Computed values

At the r²SCAN+D3(BJ) level, InSbCl6 (P312) shows a calculated widest gap near the Fermi level of 3.076 eV and a calculated gap between filled and empty levels of 3.076 eV.